DFT results

Sn9Si (R3m), Al substituting for Sn (site 1 of 9), 11.1% Al; DFT (PBEsol); DOS near E<sub>F</sub> (about ±0.4 eV) 0.253 states/eV per atom
InSb<sub>3</sub>SeTe<sub>5</sub> (Pm, monoclinic); SevenNet-0+D3(BJ) (machine-learned potential); E<sub>form</sub> -0.2 eV/atom
Si<sub>2</sub>P<sub>2</sub>O (Cmc2<sub>1</sub>, orthorhombic), (010) surface plane, d<sub>slab</sub> = 9.5 Å; DFT-LDA; electron affinity 4.2 eV
layered LiRhO2 (R-3m); DFT (PBEsol); cell volume per atom 9 Å³ per atom